DFT results

Cd2Hg2Zn3Te7 (R3m) | SOGGA | ΔEf -0.26 eV per atom